First-principles data

[r2SCAN+rVV10] α-cristobalite SiO2(101) with 4.9 single silanols per nm², band of the skeletal bend at CH bonded to two C and Zr (the lower in wavenumber of 2 such; 2 modes per cell) at the reacting site after the step O-SiMe3* + ZrCp(NMe2)3 → O-Zr(C5H5)(NMe2)2* + SiMe3(NMe2) (earlier: SiMe3(NMe2) binds at O-H and loses NMe2 as HNMe2), 1.6 nm² cell (remark: such values missed their lab check in r2SCAN+rVV10; the product may have lower forms): harmonic frequency ω of the band's lowest-frequency mode = 626 cm^-1, harmonic vibrational frequency of the band's highest mode = 630 cm^-1